First-principles data

Calculations on gold(I) iodide (P42/ncm, tetragonal) with GW (G0W0 from PBE) yield a theoretical direct gap Eg,dir of 2.545 eV.
With PBE+U, we obtain for Mn2SbO5 (P-1, triclinic) a lattice parameter a of 5.036 Å, a b of 6.681 Å and a c lattice constant of 7.253 Å.
Calculations on In4GaAlAs6 (Cm, monoclinic) (at 4 GPa) with r2SCANh yield a theoretical bandgap of 1.26 eV.
With HSE06, we obtain for ordered Sn0.5Ge0.1Si0.4 (Imm2, orthorhombic) a theoretical direct gap Eg,dir of 1.357 eV.